{"formula": "aqueous [CeCl2(OH)(H2O)5]", "case": "dodecahedral, doublet", "xc": "B3LYP-D4/C-PCM with 12 explicit outer waters", "number of hydrogen bonds donated to the outer waters": 10, "number of hydrogen bonds accepted from the outer waters": 9}